DFT results

Crystal, System, Functional, Remark, Isotropic part of the ²⁹Si hyperfine tensor [MHz], ²⁹Si anisotropic HFCC A_aniso (A∥ = A_iso + 2A_aniso) [MHz]
4H-silicon carbide, "Al–B defect pair (Al(Si)–B(C)), 4H polytype, charge +1, spin 1/2, on the hexagonal site of Si and the quasi-cubic site of C, about Cs symmetry, nucleus: Si with 3 C at 1.87 to 1.90 Å and 1 B at 1.93 Å, 1.93 Å from the atom with the most spin", PBEsol on HSE06 geometries, this charge is never the stable one; probably depends on the cell's size; the isotropic part lacks core polarization, 7.20, 0.33